| crystal | symmetry | case | functional | remark | nuclear quadrupole coupling constant for niobium-93 [MHz] |
|---|---|---|---|---|---|
| monoclinic HfO2 | P21/c, monoclinic | niobium–fluorine defect pair (Nb_Hf–F_i), charge -1, spin 1/2, about C1 symmetry, nucleus: Nb with 7 O at 2.02 to 2.35 Å and 1 F at 2.50 Å, part of the defect and with the most spin | r²SCAN on HSE06 geometries | not checked against measurements | 77.2 |